DFT results

The Si_Hf–Ta_Hf center in HZO (space group Pc, #7) (polar orthorhombic phase, Hf and Zr in alternate (001) planes, charge 0, spin 1/2, about C1 symmetry, nucleus: O with 1 Ta at 2.10 Å, 2 Zr at 2.15 to 2.20 Å and 1 Hf at 2.26 Å, 2.1 Å from the atom with the most spin) was studied in HSE06 (remark: this charge is never the stable one), where its isotropic ¹⁷O HFCC equals 1.27 MHz, its uniaxial hyperfine constant b of the oxygen-17 nucleus (A∥ = a + 2b) equals -3.84 MHz, its net unpaired spin inside the atomic Voronoi polyhedron equals 0.043 electrons and its PAW-sphere p spin population of the atom equals 0.007 electrons.

Ba on Hf's site next to a vacancy of O in monoclinic HfO2 (space group P21/c) (charge -3, spin 1/2, on the O site with 3 Hf at a mean 2.08 Å, about C1 symmetry, nucleus: O with 3 Hf at 2.06 to 2.11 Å, 3.69 Å from the atom with the most spin) was studied in r²SCAN on HSE06 geometries (remark: in a test radical the isotropic part was over 25% off the all-electron value), where its isotropic ¹⁷O HFCC equals -27.8 MHz and its uniaxial hyperfine constant b of the oxygen-17 nucleus (A∥ = a + 2b) equals -4.62 MHz.